At the DLPNO-CCSD(T)/CBS//B3LYP-D4 plus ωB97M-V/SMD solvation with no outer waters and a literature proton hydration energy level, the ligand exchange [MoO<sub>3</sub>(OH)]⁻ + H⁺ + Cl⁻ → [MoO<sub>3</sub>Cl]⁻ + H<sub>2</sub>O in water (remark: not checked against measurements, and ωB97M-V/SMD's mean absolute error on binding constants is 8.1 log units) shows a log K<sub>eq</sub> at 25 °C of 9.8. According to LAK ΔSCF on r²SCAN geometries, an O atom (of a hydroxyl; neighbours Ga at 1.91 Å (which has 5 O), Zn at 2.08 Å (5 O); H at 0.971 Å; 0.97 Å from the defect) at interstitial H (charge +1; as a hydroxyl; nearest metals Ga at 2.4 Å, Zn at 2.5 Å, Ga at 2.5 Å, Ga at 2.8 Å and In at 2.9 Å) in a-In–Ga–Zn–O with cation ratio In:Ga:Zn = 2:2:1 (remark: a learned potential made the glass; includes a lasting rearrangement of the glass; without the cell's charged background, about 0.2 eV higher per unit of positive charge) has a core-electron binding energy shift ΔCEBE of O 1s from the O mean in the defect-free film of 1.04 eV. According to r²SCAN + Boltzmann transport, C54 TiSi2(001) with one adsorbed Cl atom per cell (157 Å² surface cell, with a the shortest axis and c the longest) (remark: this method missed its lab check on pure metals; the bare face reconstructs in this cell) has a diffuse scattering fraction 1 - p (0 for specular scattering) of 0.465, a dρ/d(1/t) per surface in the thick-film limit, averaged over transport directions of 7.63 μΩ cm nm, a thickness-normalised excess resistivity Δρ·d for one surface of a thick film, current in the [100] direction of 7.57 μΩ cm nm, a thickness-normalised excess resistivity Δρ·d for one surface of a thick film, current in the [010] direction of 7.70 μΩ cm nm, a non-specular (diffuse) scattering cross section per defect of 31.7 Å² and an increase in ρt over the clean surface, normalized to 1 defect per nm² of 5.21 μΩ cm nm. At the RPBE//rev-vdW-DF2 level, the reaction Ni(CH3CH(CH3)NC(CH2)NCH(CH3)CH3)(iPr-amd)* → Ni(iPr-amd)* + CH3CH(CH3)NC(CH2)NCH(CH3)CH3* on Si-terminated NiSi2(111) (iPr-amd: N,N'-diisopropylacetamidinate) (remark: this method puts whole depositions too far uphill) shows a ΔE<sub>rxn</sub> (species adsorbed separately) of -2.03 eV. According to ωB97M-V//ωB97X-D3(BJ), the gas-phase ion-pair formation e⁻ + SiMe3(iPr) → SiMe2(iPr)⁺ + CH3⁻ + e⁻ (remark: not checked against measurements) has a 0 K thermochemical limit for the reaction of 9.92 eV. At the PBE0-D3(BJ)//ωB97X-D3(BJ) level, the gas-phase electron-impact dissociative ionization e + Ge(O)H → GeO⁺ + H + 2e (remark: not checked against measurements) shows a 0 K thermochemical limit for the reaction of 11.44 eV. At the r²SCAN on HSE06 geometries level, a N-for-O substitution in indium gallium zinc oxide in No. 10 (Ga and Zn ordered in rows, charge 0, spin 1/2, on the O site with 2 Ga and 2 Zn at a mean 2.03 Å, about Cs symmetry, nucleus: Zn with 1 N at 1.98 Å and 3 O at 1.98 to 2.00 Å, 1.98 Å from the atom with the most spin) shows a zinc-67 nuclear quadrupole coupling constant (NQCC) of -11.9 MHz and a Voronoi atomic spin population ρ of 0.007 electrons. According to transition-state theory on optB88-vdW//r²SCAN+rVV10, the reaction O-H* + MoCl5 → O-MoCl4* + HCl at a full inhibitor layer of butyltrihydroxysilane (bound by Si(nBu)(OH)3 + H* → SiC4H11O2* + H2O; 2.8 per nm²) on amorphous SiO<sub>2</sub> with 4.1×10¹⁴ OH/cm² (1.45 nm² periodic slab, gas held at 10 Pa) (remark: not checked against measurements; one patch of a glass that a learned potential made; the slab has a lower form; with estimated vibrations) has a log10 of net reaction events per site per second at 250 °C, disregarding competing reactions of -5.0, a log10 of net reaction events per site per second at 400 °C, disregarding competing reactions of -4.0 and a log10 of net reaction events per site per second at 550 °C, disregarding competing reactions of -3.3. At the ωB97M-V//r²SCAN+rVV10 level, SiH<sub>2</sub>I<sub>2</sub>/hydroxylated α-Al<sub>2</sub>O<sub>3</sub>(0001), bridging OH density 15.3 nm⁻² (molecular adsorbate, areal density 0.73 nm⁻²) (remark: not checked against measurements) shows an E<sub>ad</sub> (negative values indicate attraction to the surface) of -0.73 eV. At the DFT (LDA) level, a 4-layer stack of H-MoTe2 in AbA BcB AbA BcB stacking (anions in capital letters, lowest plane first, gate-doped equally from both sides, carrier distribution at 300 K, atoms not allowed to move) (remark: not checked against measurements) shows a fraction of carriers in layer 1 from the bottom at an electron density of 0.3×10¹³ cm⁻² of 0.17, a fraction of carriers in layer 2 from the bottom at an electron density of 0.3×10¹³ cm⁻² of 0.29, a fraction of carriers in layer 3 from the bottom at an electron density of 0.3×10¹³ cm⁻² of 0.39, a fraction of carriers in layer 4 from the bottom at an electron density of 0.3×10¹³ cm⁻² of 0.14, a fraction of carriers in layer 1 from the bottom at an electron density of 1×10¹³ cm⁻² of 0.19 and a fraction of carriers in layer 2 from the bottom at an electron density of 1×10¹³ cm⁻² of 0.29. At the ωB97M-V/SMD//B3LYP-D4 level, the first intermediate in the aqueous cleavage of the Si-N bond of Si(NHSiH3)2F-NHSiH3 (a cluster model of silicon nitride) by OH⁻ (3 further explicit waters, etchant at 1 mol/L, associative path; at this point: adduct) shows a Si-N Wiberg bond order (bond to the leaving group) of 0.73, a partial charge on the central Si from IAO population analysis of 1.76 e, an IAO partial charge of the leaving nitrogen atom of -1.18 e and a WBI of the newly formed Si–O bond of 0.53. At the transition-state theory on ωB97M(2)//PBE0-D3(BJ) level, the gas-phase reaction ZnH(vinyl) → Zn + C2H4 (remark: not checked against measurements) shows a log10 of the first-order rate coefficient at the high-pressure limit, in s⁻¹, at 200 °C of -23.0, a log10 of the first-order rate coefficient at the high-pressure limit, in s⁻¹, at 300 °C of -16.5 and a log10 of the first-order rate coefficient at the high-pressure limit, in s⁻¹, at 400 °C of -12.0. According to scalar-relativistic CCSD(T), an isolated pair of neutral Lu and Tl atoms (lowest electronic state found, relative to the separate atoms) (remark: not checked against measurements) has an interaction energy at a separation of 0.9 Å of 516.8 eV, an interaction energy at a separation of 1 Å of 319.5 eV and an interaction energy at a separation of 1.1 Å of 203.7 eV. According to ωB97M-V//ωB97X-D3(BJ), the gas-phase dissociative electron attachment e⁻ + MoO2(acac) → MoO2⁻ + acac (acac: acetylacetonato) (remark: not checked against measurements) has a 0 K thermochemical limit for the reaction of 3.13 eV. At the hybrid DFT (HSE06) level, NiSbS in P213 (r2SCAN structure) shows a mean Fermi velocity v<sub>F</sub> of 4.66 ×10⁵ m/s. According to r²SCAN+rVV10, AlN in the flat-layer P6_3/mmc-type hexagonal structure (planarity imposed), with Zn on 8.33% and Si on 8.33% of cation sites (film constrained in plane to the (0001) net of the wurtzite phase, equibiaxial strain 0%, alloy modeled by one Al<sub>40</sub>Zn<sub>4</sub>Si<sub>4</sub>N<sub>48</sub> SQS) has a volume per cation of 18.60 Å^3, a c/a lattice parameter ratio of 1.441 and a mean of the two in-plane normal stresses (positive in tension) of -32.0 GPa. According to rev-vdW-DF2, Mo(NH2)(HI)I2 adsorbed on Mo/N-terminated β-Mo2N(001) (remark: close to its periodic image, so may depend on the cell's size; some starts fell apart, so it may be short-lived) has a Bader charge on the adsorbate (net) of -0.71 e, a work function shift on adsorption at 1 adsorbate per 1.08 nm² of -0.18 eV and a largest harmonic frequency of the adsorbed species of 3420 1/cm. At the B2GP-PLYP-D3(BJ)//ωB97X-D3(BJ) level, the gas-phase ion-pair dissociation e⁻ + TiF<sub>4</sub>(AsH<sub>3</sub>) → TiF<sub>3</sub>(AsH<sub>3</sub>)⁺ + F⁻ + e⁻ (remark: not checked against measurements) shows a 0 K thermochemical limit for the reaction of 9.44 eV. At the r²SCAN+rVV10 level, a free-standing (100) film of 6 cation layers cut from antipolar orthorhombic (Pbca) ZrO2 (indexed on a 10.1 × 5.3 × 5.1 Å cell, with 1 NH3 taken up on each face per 27 Å² cell) (remark: not checked against measurements; sensitive to the arrangement of H) shows a magnitude of the vacuum-level offset between the two faces of 0.01 eV and a shift in bulk-based ionization potential from the bare-slab value (averaged over both surfaces) of -2.00 eV. According to r²SCAN-D4/SMD//B3LYP-D4, the aqueous cleavage of the Si-N bond of Si(NH2)2F-NHSiH3 (a cluster model of silicon nitride) by water (helped by H3PO4) (3 further explicit waters, etchant at 1 mol/L, associative path) (remark: this method missed its lab check; probably overstates the barrier, as another protonated group would leave first; ωB97M-V's Si-N barriers are far below those from measured etch rates) has a Gibbs free energy barrier at 25 °C (largest rise from the reactants or any preceding minimum, including off-path minima) of 93.2 kJ mol⁻¹ and a common logarithm of the transition-state theory (TST) rate per bond per second in 1 molar etchant at 25 °C of -3.5. According to DFT (r2SCAN), Ca on Mg's site in MgO in Fm-3m (neutral) has a Ca displacement from the ideal lattice site of 0.00 Å. According to r²SCAN + Boltzmann transport with a constant relaxation time, A15 triniobium aluminide in No. 223 (crystal structure from r2SCAN) (remark: this method missed its lab check on Hall coefficients for a constant mean free path; the lattice has imaginary phonons at 295 K in one or more functionals) has an ordinary low-field Hall coefficient R<sub>H</sub> at 295 K (negative for electrons) of -1.13 ×10⁻¹⁰ m³/C. According to DD-PBE0, hydrogen interstitial defect in amorphous In-Ga-Zn oxide of metal composition In:Ga:Zn = 1:3:6 (remark: a learned potential made the glass; not checked against measurements) has a σ[ε(+1/-1)] across samples (lowest-energy site for each q, only the hydride for q = -1) of 0.19 eV. According to r²SCAN+rVV10, an Ir atom (bonded to 6 C, and to 3 Ir of the surface) of intact adsorbed (1,3-cyclohexadiene)(methylcyclopentadienyl)iridium on clean (111) surface of iridium (θ = 0.98 nm⁻²) (remark: partly dissociated, with a bond stretched by over 18%) has a shortest Ir–C bond length of 2.09 Å, a max. Ir-C bond distance of 2.30 Å, a shortest bond length Ir-Ir (to the surface) of 2.65 Å, a longest bond length Ir-Ir (to the surface) of 2.84 Å and a vertical position with respect to the top non-H surface atom prior to adsorption of 2.3 Å.